Computed values

r²SCAN predicts that Cu3Au13 (Amm2) has a density ρ of 17.28 g cm⁻³, a decomposition energy (negative if stable) of 19 meV atom⁻¹, an E_coh of 3.52 eV per atom and a D(E_F) of 0.27 per eV per atom. r²SCAN predicts that Zr3Al (Pm-3m) has a density ρ of 5.95 g cm⁻³, a decomposition energy (negative if stable) of -11 meV atom⁻¹, an E_coh of 5.48 eV per atom and a D(E_F) of 0.68 per eV per atom. Experimentally, Zr3Al (Pm-3m) has a density of 5.971 g/cm³ (X-ray density).